First-principles data

* GePdS2Se [C2/m], (010)-plane biaxial strain: -0.75%: r2SCAN+rVV10 hole effective mass (harmonic mean over directions) 1.371 m₀, strain energy 0.479 meV per atom, mean in-plane stress (negative in compression) -0.358 GPa
* Al6O [R-3m]: DFT-PBEsol E_f -0.40 eV/atom
* B19 NbPt: LAK density of states within about 0.2 eV of the Fermi energy 0.808 states/eV per atom, average Fermi velocity 4.293 10⁵ m/s
* GeScSi [Cmcm], at the lattice parameters of ScAlGe: DFT (r2SCAN) calculated VBM–CBM gap 0.00 eV